Relaxed structures from a DFT study of interstitial H near the interface of SiO2 on GaN(1-100)

They can include metastable forms and reference structures, such as a clean host or a free molecule. Learned potentials proposed many of the starting structures, and made any amorphous part.

A periodic cell (Ga80H5N80O70Si35, charge -1), relaxed in r2SCAN:
270
Lattice="12.7344 0 0 0 10.3688 0 -0.7418 0.9081 25.2844" pbc="T T T"
N 10.892 4.718 0.414
Ga 10.889 2.739 0.585
N 4.579 4.82 0.63
Ga 10.93 7.948 0.644
Ga 1.423 8.043 0.629
N 10.785 9.886 0.623
Ga 1.426 2.815 0.683
N 7.718 4.602 0.698
N 1.407 4.769 0.69
Ga 7.735 8.012 0.705
N 1.544 9.976 0.703
Ga 4.578 2.854 0.795
Ga 4.55 8.062 0.818
Ga 7.723 2.682 0.937
N 4.634 10.001 0.865
N 7.68 9.972 0.906
Ga 12.534 0.276 1.276
Ga 9.34 5.363 1.546
Ga 12.485 5.432 1.473
N 12.507 2.223 1.553
Ga 2.984 5.469 1.612
N 9.343 7.306 1.632
N 12.545 7.377 1.582
Ga 9.331 0.208 1.716
Ga 3.009 0.272 1.718
N 2.988 2.231 1.723
N 9.392 2.157 1.735
Ga 6.17 5.412 1.655
N 2.941 7.395 1.7
N 6.162 7.354 1.698
Ga 6.147 0.266 1.844
N 6.109 2.205 1.846
N 12.519 9.993 3.338
Ga 12.511 2.816 3.395
N 9.35 4.775 3.424
N 12.507 4.786 3.354
Ga 12.532 8.042 3.403
Ga 2.971 2.85 3.521
Ga 9.369 2.821 3.521
N 2.977 4.806 3.458
N 6.156 4.798 3.505
Ga 2.947 8.028 3.512
Ga 6.161 7.998 3.526
Ga 9.354 7.974 3.463
N 9.346 9.93 3.528
N 2.979 9.979 3.541
Ga 6.149 2.849 3.612
N 6.153 9.946 3.628
Ga 1.334 0.245 4.343
Ga 1.349 5.435 4.336
Ga 10.952 5.425 4.34
Ga 10.978 0.223 4.351
N 1.351 2.206 4.385
N 10.962 2.184 4.41
Ga 4.551 5.443 4.408
Ga 7.773 5.423 4.39
N 1.35 7.385 4.414
N 4.547 7.385 4.442
N 7.767 7.366 4.43
N 10.962 7.374 4.388
Ga 4.545 0.246 4.473
Ga 7.774 0.227 4.456
N 4.545 2.201 4.481
N 7.776 2.187 4.461
Ga 1.36 2.836 6.212
Ga 10.944 2.831 6.227
N 1.365 4.794 6.198
N 7.765 4.787 6.24
N 10.94 4.789 6.202
Ga 1.369 8.025 6.242
Ga 10.959 8.015 6.223
N 1.366 9.978 6.214
N 10.951 9.968 6.219
Ga 4.557 2.844 6.283
Ga 7.77 2.833 6.274
N 4.564 4.797 6.254
Ga 4.55 8.02 6.272
Ga 7.763 8.012 6.259
N 4.553 9.968 6.297
N 7.763 9.963 6.288
Ga 2.95 5.436 7.137
Ga 12.52 5.43 7.143
Ga -0.206 10.607 7.149
N 2.949 2.198 7.153
N 6.168 2.198 7.179
N 9.362 2.195 7.189
N 12.519 2.194 7.161
Ga 6.17 5.43 7.155
Ga 9.363 5.424 7.15
N -0.198 7.381 7.207
N 2.951 7.387 7.207
N 6.154 7.379 7.179
N 9.371 7.375 7.161
Ga 2.944 10.611 7.157
Ga 6.157 10.609 7.169
Ga 9.371 10.607 7.153
Ga -0.222 2.838 8.978
Ga 2.961 2.839 8.967
Ga 6.171 2.843 8.998
Ga 9.348 2.836 9.02
N -0.218 4.795 8.994
N 2.956 4.797 8.978
N 6.175 4.796 9.002
N 9.358 4.787 9.001
Ga 6.148 8.019 9.009
Ga 9.376 8.02 8.985
N -0.203 9.968 8.993
N 2.957 9.973 8.997
N 6.151 9.968 8.998
N 9.358 9.975 8.995
Ga -0.178 8.02 9.052
Ga 2.957 8.028 9.056
N 1.37 2.179 9.864
N 4.567 2.187 9.87
N 10.937 2.202 9.947
Ga 4.56 5.443 9.876
Ga 7.774 5.409 9.937
Ga 10.934 5.415 9.949
Ga 1.372 5.457 9.908
N 7.771 7.362 9.867
Ga 1.38 10.583 9.935
Ga 4.552 10.596 9.908
Ga 7.745 10.627 9.878
Ga 10.95 10.611 9.91
N 7.747 2.214 9.961
N 4.552 7.393 9.986
N 10.957 7.369 9.956
N 1.402 7.401 10.085
Ga 1.38 2.872 11.636
Ga 7.78 8.037 11.648
Ga 4.556 2.848 11.664
N 1.364 4.835 11.722
N 4.566 4.806 11.684
N 4.535 9.961 11.734
N 7.728 9.982 11.681
N 10.953 9.956 11.731
Ga 7.72 2.837 11.817
Ga 10.945 2.85 11.779
N 7.793 4.779 11.804
N 10.912 4.798 11.806
Ga 4.578 8.026 11.847
Ga 10.963 8.007 11.773
N 1.389 9.934 11.764
Ga 1.414 8.014 12.013
N 2.954 2.228 12.522
N -0.159 2.148 12.614
N 6.256 7.337 12.615
Ga 9.331 10.586 12.599
N 6.094 2.143 12.726
N 9.343 2.151 12.652
Ga 2.987 5.415 12.656
Ga 6.151 5.381 12.655
N 9.328 7.424 12.657
Ga -0.198 10.547 12.698
Ga 6.138 10.548 12.668
Ga 2.963 10.616 12.722
Ga -0.21 5.369 12.754
Ga 9.35 5.442 12.812
N -0.238 7.323 12.914
N 3.106 7.369 13.115
H 9.373 2.426 13.636
Si 0.039 2.759 14.245
Si 2.897 2.864 14.164
O 5.995 4.413 14.189
O 2.886 4.451 14.159
O 6.103 9.542 14.196
O 9.172 9.778 14.199
H 2.887 10.286 14.2
Si 5.761 2.84 14.33
O -0.187 4.341 14.26
Si 6.38 7.968 14.261
Si 9.227 8.182 14.263
O -0.218 9.616 14.277
Si 12.159 8.075 14.52
O 9.487 5.036 14.589
O 1.511 2.299 14.784
O 4.276 2.357 14.825
Si 3.64 7.478 14.892
O 7.838 7.601 14.898
O 11.651 1.918 15.049
O 5.22 7.079 14.954
O 10.613 7.755 14.952
O 6.677 2.151 15.434
O 3.691 8.917 15.685
O 0.177 7.377 15.76
O 2.864 6.442 15.855
Si 9.381 4.712 16.162
O 7.916 4.14 16.502
Si 11.382 2.287 16.597
O 10.4 3.537 16.603
Si 7.291 2.703 16.819
O 8.28 1.486 17.121
O 0.059 2.708 17.246
O 9.639 5.876 17.249
Si 3.916 9.167 17.291
O 10.797 1.028 17.419
Si 0.117 7.59 17.381
Si 2.805 6.414 17.489
O 0.428 9.168 17.566
O 2.821 10.302 17.665
O 1.262 6.586 17.942
O 3.649 7.711 17.968
O 5.315 9.625 17.992
O 6.327 2.951 18.073
Si 9.374 1.079 18.198
O 3.445 5.097 18.166
O 11.5 7.299 18.194
Si 1.459 9.99 18.49
Si 10.139 6.541 18.632
Si 0.45 2.506 18.802
O 9.024 10.025 18.79
O 0.829 0.968 19.067
O 1.664 3.469 19.103
O 8.953 7.512 19.131
O 9.417 2.244 19.323
Si 3.129 4.014 19.344
O 4.17 2.79 19.36
Si 5.756 2.549 19.522
Si 5.65 9.836 19.598
O 11.955 2.951 19.726
O 1.846 8.998 19.677
O 6.068 1.008 19.835
Si 8.574 8.9 19.844
O 10.455 5.602 19.936
O 6.957 8.969 20.047
Si 10.616 2.386 20.414
O 4.325 9.545 20.502
O 6.395 3.41 20.74
O 3.165 4.645 20.817
O 3.338 7.2 20.847
Si 2.934 8.747 20.829
O 10.929 0.891 20.898
O 8.183 5.308 21.144
O 5.501 5.816 21.229
O 9.454 9.096 21.199
Si 9.785 5.072 21.33
O 10.125 3.489 21.48
Si 6.709 4.776 21.548
Si 3.899 5.877 21.525
O 12.076 8.972 21.788
Si 10.747 9.916 21.789
O 2.1 9.082 22.151
O 10.357 5.764 22.709
Si 0.621 9.314 22.791
O 0.366 10.902 22.996
O 3.477 5.814 23.094
O 6.726 4.66 23.167
O 10.494 10.482 23.268
O 8.153 11.021 23.806
O 8.27 6.6 23.931
O 5.36 11.036 23.898
O 2.51 0.862 23.961
Si 9.877 6.475 24.102
O 5.63 6.795 24.117
O 0.552 8.469 24.165
Si 9.69 1.06 24.269
Si 0.868 1.343 24.32
Si 6.906 5.841 24.254
O 9.852 2.661 24.354
O 1.049 2.967 24.376
Si 4.038 6.616 24.374
O 10.427 7.944 24.352
Si 6.801 1.145 24.536
Si 3.94 1.272 24.509
O 4.077 2.868 24.549
O 3.486 8.097 24.536
H 7.032 8.698 24.485
H 11.996 1.578 24.702
O 6.878 2.719 24.668
H 0.708 6.013 25.008

A periodic cell (Ga80H5N80O70Si35, net moment 1 μB), relaxed in r2SCAN:
270
Lattice="12.7344 0 0 0 10.3688 0 -0.7418 0.9081 25.2844" pbc="T T T"
N 10.887 4.709 0.418
Ga 10.914 2.735 0.589
N 4.574 4.837 0.635
Ga 1.395 8.035 0.615
N 1.47 10.025 0.607
Ga 1.407 2.797 0.686
N 7.711 4.609 0.701
N 1.404 4.751 0.685
Ga 10.934 7.934 0.659
Ga 7.739 8.016 0.702
N 10.856 9.887 0.653
Ga 4.595 2.878 0.807
Ga 4.552 8.059 0.816
N 4.627 10.012 0.839
Ga 7.737 2.697 0.95
N 7.703 9.985 0.912
Ga 12.525 0.234 1.5
Ga 9.335 5.363 1.55
Ga 12.482 5.421 1.474
N 12.517 2.185 1.574
Ga 2.973 5.479 1.608
N 9.342 7.311 1.633
N 12.549 7.373 1.595
Ga 9.352 0.212 1.731
Ga 2.989 0.282 1.702
N 2.983 2.232 1.692
N 9.413 2.157 1.727
Ga 6.17 5.423 1.659
N 2.923 7.419 1.684
N 6.162 7.367 1.694
Ga 6.153 0.266 1.847
N 6.115 2.205 1.838
Ga 12.513 2.82 3.417
N 2.973 4.807 3.446
N 9.347 4.772 3.423
N 12.504 4.782 3.353
Ga 12.532 8.004 3.431
N 12.53 9.969 3.379
Ga 9.375 2.82 3.524
Ga 2.969 2.852 3.51
N 6.153 4.799 3.501
Ga 2.942 8.023 3.512
Ga 6.16 7.997 3.532
Ga 9.351 7.969 3.472
N 9.353 9.927 3.532
N 2.967 9.98 3.509
Ga 6.151 2.85 3.613
N 6.151 9.946 3.62
Ga 1.351 5.425 4.346
Ga 1.353 0.247 4.378
Ga 10.965 0.22 4.387
N 1.357 2.202 4.385
N 10.964 2.177 4.415
Ga 4.548 5.44 4.41
Ga 7.769 5.419 4.397
Ga 10.946 5.416 4.351
N 1.355 7.377 4.421
N 4.541 7.385 4.433
N 7.764 7.363 4.428
N 10.958 7.366 4.395
Ga 4.541 0.245 4.466
Ga 7.772 0.225 4.461
N 4.539 2.199 4.465
N 7.778 2.184 4.452
Ga 1.361 2.832 6.224
Ga 10.941 2.826 6.241
N 1.362 4.787 6.198
N 4.558 4.792 6.247
N 7.761 4.781 6.239
N 10.936 4.782 6.204
Ga 10.955 8.004 6.24
N 1.367 9.97 6.22
N 10.951 9.958 6.229
Ga 4.552 2.838 6.281
Ga 7.767 2.827 6.277
Ga 1.369 8.014 6.257
Ga 4.545 8.014 6.275
Ga 7.758 8.006 6.266
N 4.545 9.964 6.283
N 7.759 9.957 6.284
Ga 2.949 5.428 7.144
N 2.948 2.191 7.152
N 6.162 2.191 7.171
N 9.357 2.188 7.188
N 12.518 2.187 7.162
Ga 6.164 5.423 7.158
Ga 9.356 5.416 7.159
Ga 12.516 5.422 7.153
N -0.201 7.374 7.211
N 2.951 7.38 7.209
N 6.147 7.374 7.175
N 9.365 7.368 7.163
Ga -0.207 10.601 7.165
Ga 2.946 10.605 7.17
Ga 6.15 10.603 7.17
Ga 9.364 10.6 7.165
Ga -0.227 2.83 8.988
Ga 2.956 2.832 8.975
Ga 6.164 2.835 8.999
Ga 9.341 2.828 9.027
N -0.224 4.787 8.996
N 2.95 4.789 8.978
N 6.167 4.788 8.999
N 9.351 4.779 9.002
Ga 6.14 8.011 9.014
Ga 9.369 8.011 8.994
N -0.208 9.959 8.998
N 2.952 9.965 8.998
N 6.143 9.96 8.992
N 9.352 9.966 8.997
Ga -0.182 8.011 9.064
Ga 2.953 8.019 9.065
N 1.366 2.171 9.867
N 4.562 2.179 9.871
N 10.931 2.194 9.948
Ga 1.366 5.449 9.915
Ga 4.554 5.435 9.882
Ga 7.766 5.401 9.941
N 7.763 7.353 9.867
Ga 1.375 10.575 9.945
Ga 4.547 10.588 9.916
Ga 7.736 10.618 9.882
Ga 10.944 10.603 9.918
N 7.739 2.205 9.959
Ga 10.927 5.407 9.957
N 4.547 7.385 9.988
N 10.95 7.361 9.958
N 1.398 7.393 10.087
Ga 1.372 2.863 11.645
Ga 4.547 2.839 11.67
N 1.356 4.826 11.725
N 4.556 4.797 11.685
Ga 7.77 8.028 11.652
N 10.944 9.947 11.733
N 4.527 9.952 11.736
N 7.719 9.973 11.682
Ga 7.71 2.828 11.82
Ga 10.937 2.842 11.786
N 7.782 4.77 11.802
N 10.903 4.789 11.809
Ga 10.954 7.998 11.78
N 1.381 9.926 11.769
Ga 4.57 8.018 11.855
Ga 1.408 8.006 12.024
N 2.945 2.22 12.527
N -0.168 2.14 12.621
N 6.247 7.328 12.618
Ga 9.322 10.577 12.603
N 6.085 2.134 12.726
N 9.333 2.142 12.652
Ga 2.979 5.407 12.662
Ga 6.143 5.372 12.659
N 9.318 7.415 12.658
Ga -0.207 10.54 12.703
Ga 6.13 10.54 12.674
Ga 2.956 10.608 12.729
Ga -0.219 5.362 12.759
Ga 9.337 5.433 12.814
N -0.247 7.316 12.915
N 3.096 7.361 13.12
H 9.361 2.418 13.636
Si 2.888 2.857 14.171
O 2.878 4.444 14.165
O 5.987 4.403 14.19
O 6.091 9.532 14.199
O 9.162 9.768 14.201
H 2.88 10.275 14.205
Si 0.029 2.754 14.254
Si 5.753 2.83 14.332
O -0.197 4.336 14.264
Si 6.37 7.959 14.266
Si 9.216 8.172 14.266
O -0.231 9.609 14.28
Si 12.148 8.068 14.522
O 9.453 5.02 14.589
O 1.501 2.293 14.792
O 4.268 2.348 14.828
Si 3.629 7.471 14.902
O 7.827 7.591 14.901
O 5.208 7.07 14.959
O 10.603 7.742 14.952
O 11.64 1.92 15.063
O 6.671 2.14 15.432
O 3.679 8.909 15.695
O 0.168 7.373 15.762
O 2.852 6.437 15.867
Si 9.348 4.709 16.163
O 7.889 4.131 16.52
Si 11.361 2.296 16.606
O 10.374 3.543 16.612
Si 7.264 2.692 16.825
O 8.247 1.473 17.143
O 9.599 5.887 17.239
O 0.03 2.726 17.267
Si 3.893 9.166 17.299
O 10.776 1.038 17.431
Si 0.096 7.589 17.381
Si 2.783 6.415 17.499
O 0.398 9.169 17.57
O 2.795 10.301 17.668
O 1.239 6.59 17.952
O 3.626 7.713 17.984
O 5.288 9.631 18.008
O 6.285 2.935 18.07
Si 9.354 1.081 18.209
O 3.417 5.098 18.185
O 11.473 7.297 18.188
Si 1.43 9.993 18.487
Si 10.109 6.545 18.618
Si 0.42 2.51 18.819
O 9.025 10.029 18.821
O 0.8 0.969 19.075
O 1.629 3.473 19.138
O 8.933 7.516 19.143
O 9.391 2.245 19.337
O 4.135 2.787 19.376
Si 3.098 4.014 19.358
Si 5.722 2.551 19.524
Si 5.623 9.842 19.61
O 1.814 9.005 19.682
O 11.931 2.94 19.761
O 6.035 1.013 19.862
O 10.424 5.596 19.919
Si 8.548 8.901 19.855
O 6.933 8.977 20.059
Si 10.578 2.397 20.434
O 4.301 9.541 20.521
O 6.361 3.429 20.736
O 3.143 4.644 20.836
Si 2.901 8.758 20.831
O 3.276 7.207 20.886
O 10.878 0.912 20.965
O 8.147 5.334 21.141
O 5.469 5.842 21.232
O 9.417 9.091 21.228
Si 9.748 5.088 21.311
O 10.079 3.507 21.492
Si 6.675 4.795 21.539
Si 3.869 5.883 21.532
O 12.056 8.983 21.778
Si 10.709 9.907 21.8
O 2.06 9.127 22.151
O 10.326 5.793 22.686
Si 0.581 9.279 22.796
O 3.468 5.807 23.112
O 0.325 10.87 23.118
O 6.695 4.677 23.163
O 10.537 10.42 23.318
O 2.647 0.86 23.849
O 8.216 11.036 23.831
H 11.962 4.374 23.859
O 8.263 6.606 23.948
O 5.437 11.07 23.896
Si 9.871 6.473 24.1
O 5.625 6.818 24.132
O 0.543 8.422 24.163
Si 9.749 1.028 24.293
Si 1.117 1.268 24.268
Si 6.894 5.85 24.253
O 10.089 2.595 24.366
O 0.845 2.839 24.375
Si 4.034 6.628 24.373
O 10.434 7.932 24.371
Si 4.04 1.295 24.51
O 4.076 2.891 24.549
O 3.476 8.11 24.529
H 7.041 8.726 24.479
Si 6.868 1.17 24.553
O 6.962 2.744 24.668
H 0.69 5.996 25.002

A periodic cell (Ga80H5N80O70Si35, charge +1), relaxed in r2SCAN:
270
Lattice="12.7344 0 0 0 10.3688 0 -0.7418 0.9081 25.2844" pbc="T T T"
N 10.89 4.714 0.413
Ga 10.893 2.748 0.591
N 4.568 4.857 0.633
Ga 10.921 7.944 0.65
Ga 1.382 8.032 0.62
N 1.468 10.07 0.59
N 7.705 4.628 0.695
N 1.394 4.77 0.67
Ga 7.738 8.029 0.691
N 10.852 9.9 0.651
Ga 1.403 2.848 0.813
Ga 4.613 2.906 0.813
Ga 4.555 8.069 0.811
N 4.623 10.031 0.825
N 7.7 10 0.9
Ga 7.736 2.721 0.956
Ga 12.496 0.239 1.516
Ga 12.459 5.442 1.482
N 12.515 2.193 1.564
Ga 9.328 5.377 1.55
Ga 2.978 5.505 1.613
N 9.337 7.324 1.626
N 12.542 7.392 1.592
Ga 9.344 0.219 1.734
Ga 3.004 0.293 1.716
N 2.986 2.245 1.684
N 9.41 2.165 1.724
Ga 6.172 5.443 1.662
N 2.914 7.445 1.677
N 6.159 7.386 1.686
Ga 6.157 0.275 1.847
N 6.11 2.216 1.833
N 12.499 4.792 3.346
Ga 12.501 2.834 3.439
N 2.966 4.819 3.436
N 9.342 4.782 3.417
Ga 12.524 8.014 3.439
N 12.527 9.98 3.374
Ga 9.368 2.831 3.528
Ga 2.97 2.867 3.53
N 6.147 4.81 3.494
Ga 2.937 8.034 3.52
Ga 6.156 8.007 3.534
Ga 9.344 7.977 3.474
N 9.347 9.935 3.528
N 2.962 9.992 3.503
Ga 6.148 2.862 3.617
N 6.145 9.957 3.612
Ga 10.955 0.226 4.394
Ga 1.348 0.257 4.387
N 1.353 2.213 4.379
N 7.772 2.192 4.446
N 10.957 2.183 4.411
Ga 1.345 5.437 4.353
Ga 7.764 5.428 4.402
Ga 10.936 5.426 4.357
Ga 4.546 5.451 4.415
N 1.349 7.388 4.417
N 4.535 7.395 4.427
N 7.758 7.372 4.424
N 10.952 7.375 4.391
Ga 7.767 0.233 4.467
Ga 4.541 0.253 4.474
N 4.535 2.208 4.46
Ga 1.355 2.839 6.233
Ga 10.934 2.832 6.249
N 1.355 4.794 6.193
N 4.551 4.798 6.242
N 7.755 4.787 6.234
N 10.93 4.787 6.2
Ga 10.948 8.009 6.246
N 1.361 9.976 6.216
N 10.945 9.964 6.226
Ga 4.547 2.845 6.288
Ga 7.761 2.833 6.28
Ga 1.363 8.02 6.265
Ga 4.54 8.02 6.281
Ga 7.752 8.011 6.271
N 4.538 9.97 6.279
N 7.752 9.963 6.281
N 2.943 2.196 7.149
Ga 2.943 5.434 7.149
N 6.156 2.196 7.167
N 9.351 2.192 7.185
N 12.512 2.191 7.159
Ga 6.158 5.428 7.163
Ga 9.349 5.421 7.164
Ga 12.509 5.427 7.158
N -0.207 7.378 7.208
N 2.945 7.386 7.206
N 6.141 7.378 7.172
N 9.359 7.372 7.161
Ga 2.94 10.61 7.176
Ga 6.144 10.607 7.176
Ga 9.357 10.604 7.17
Ga 12.521 10.605 7.171
Ga -0.234 2.832 8.993
Ga 2.95 2.834 8.979
Ga 6.157 2.837 9.003
Ga 9.334 2.831 9.032
N -0.231 4.789 8.994
N 2.943 4.791 8.975
N 6.16 4.79 8.996
N 9.344 4.78 9
Ga 6.133 8.013 9.02
Ga 9.362 8.013 8.999
N -0.214 9.961 8.996
N 2.945 9.967 8.997
N 6.136 9.962 8.991
N 9.345 9.968 8.995
Ga -0.189 8.013 9.07
Ga 2.946 8.022 9.071
N 1.359 2.172 9.866
N 4.555 2.18 9.869
N 10.924 2.195 9.947
Ga 4.548 5.436 9.885
Ga 7.759 5.402 9.945
Ga 1.359 5.45 9.919
N 7.756 7.354 9.867
Ga 1.369 10.576 9.95
Ga 4.54 10.589 9.92
Ga 7.729 10.619 9.887
Ga 10.937 10.604 9.923
N 7.732 2.206 9.956
Ga 10.92 5.408 9.961
N 4.54 7.386 9.988
N 10.943 7.362 9.957
N 1.391 7.394 10.086
Ga 1.365 2.862 11.647
Ga 4.54 2.839 11.672
N 1.348 4.825 11.725
N 4.549 4.796 11.685
Ga 7.762 8.028 11.656
N 10.937 9.946 11.734
N 4.519 9.952 11.736
N 7.712 9.973 11.683
Ga 7.702 2.828 11.823
Ga 10.93 2.842 11.79
N 7.774 4.77 11.801
N 10.894 4.789 11.81
Ga 10.946 7.998 11.783
N 1.374 9.926 11.77
Ga 4.562 8.018 11.86
Ga 1.401 8.006 12.031
N 2.938 2.22 12.528
N -0.175 2.139 12.621
N 6.239 7.327 12.62
Ga 9.315 10.577 12.607
N 6.077 2.133 12.724
N 9.325 2.141 12.652
Ga 2.971 5.405 12.663
Ga 6.135 5.372 12.661
N 9.31 7.414 12.659
Ga -0.214 10.538 12.707
Ga 6.123 10.539 12.677
Ga 2.949 10.608 12.732
Ga -0.226 5.361 12.761
Ga 9.329 5.433 12.818
N -0.255 7.314 12.915
N 3.087 7.359 13.122
H 9.352 2.418 13.636
Si 2.882 2.857 14.173
O 2.869 4.444 14.166
O 5.98 4.402 14.191
O 6.08 9.531 14.201
O 9.155 9.768 14.203
H 2.874 10.273 14.208
Si 0.023 2.753 14.255
Si 5.745 2.83 14.331
O -0.208 4.334 14.265
Si 6.362 7.959 14.269
Si 9.208 8.172 14.269
O -0.236 9.605 14.282
Si 12.14 8.064 14.523
O 9.434 5.017 14.593
O 1.495 2.293 14.794
O 4.262 2.348 14.829
Si 3.62 7.465 14.905
O 7.819 7.591 14.903
O 5.2 7.07 14.961
O 10.595 7.739 14.954
O 11.636 1.914 15.063
O 6.667 2.136 15.427
O 3.665 8.905 15.697
O 0.16 7.363 15.761
O 2.85 6.431 15.878
Si 9.331 4.703 16.167
O 7.874 4.126 16.534
Si 11.347 2.291 16.603
O 10.356 3.533 16.609
Si 7.249 2.684 16.825
O 8.225 1.46 17.151
O 9.59 5.877 17.248
O 0.01 2.729 17.276
Si 3.88 9.168 17.297
O 10.764 1.032 17.429
Si 0.083 7.583 17.378
Si 2.774 6.418 17.508
O 0.382 9.165 17.562
O 2.78 10.302 17.671
O 1.229 6.59 17.958
O 3.613 7.719 17.995
O 5.273 9.639 18.007
O 6.261 2.922 18.066
Si 9.342 1.073 18.204
O 3.404 5.108 18.217
O 11.464 7.294 18.193
Si 1.412 9.99 18.478
Si 10.102 6.54 18.621
Si 0.405 2.503 18.821
O 9.023 10.026 18.835
O 0.782 0.962 19.078
O 1.618 3.46 19.155
O 8.925 7.508 19.155
O 9.382 2.244 19.331
O 4.128 2.795 19.408
Si 3.082 4.012 19.372
Si 5.716 2.548 19.527
Si 5.61 9.842 19.606
O 1.791 9.001 19.679
O 11.928 2.932 19.785
O 6.02 1.011 19.877
O 10.422 5.596 19.931
Si 8.529 8.894 19.854
O 6.915 8.97 20.056
Si 10.56 2.394 20.43
O 4.286 9.535 20.52
O 6.37 3.428 20.734
Si 2.887 8.752 20.812
O 3.104 4.632 20.866
O 3.255 7.199 20.891
O 10.855 0.911 20.977
O 8.145 5.346 21.162
O 5.45 5.83 21.228
O 9.382 9.087 21.244
Si 9.745 5.084 21.317
O 10.063 3.499 21.496
Si 6.67 4.796 21.534
Si 3.854 5.878 21.531
O 12.024 8.975 21.769
Si 10.675 9.903 21.798
O 2.041 9.118 22.141
O 10.343 5.766 22.706
Si 0.557 9.26 22.76
O 3.45 5.807 23.12
O 0.321 10.875 23.082
O 6.677 4.688 23.163
O 10.541 10.415 23.326
H 1.26 3.338 23.592
O 2.66 0.871 23.817
O 8.228 11.089 23.825
O 8.261 6.615 23.941
O 5.439 11.11 23.886
Si 9.866 6.475 24.093
O 5.619 6.836 24.123
Si 6.887 5.864 24.243
O 0.53 8.455 24.159
Si 9.765 1.047 24.288
Si 1.137 1.154 24.265
O 0.861 2.839 24.322
O 10.159 2.605 24.365
Si 4.03 6.645 24.367
O 10.438 7.932 24.37
Si 6.874 1.199 24.549
Si 4.048 1.317 24.509
O 3.987 2.917 24.535
O 3.463 8.124 24.524
H 7.042 8.75 24.465
O 6.935 2.773 24.672
H 0.679 6.022 24.991
